a-InGaZnO<sub>4</sub>, O atom (bonded to 3 In; to 2 In and 1 Zn without the defect; 2.23 Å from the defect) at an O vacancy holding one H (charge +1; as H on metal; the missing O was bonded to 3 In; nearest metals In at 2.0 Å, In at 2.1 Å, In at 2.3 Å, Zn at 3.1 Å and In at 3.1 Å) | r2SCAN meta-GGA (remark: such values missed their lab check; a learned potential made the glass) | ¹⁷O C_Q 5.41 MHz | electric field gradient asymmetry parameter 0.37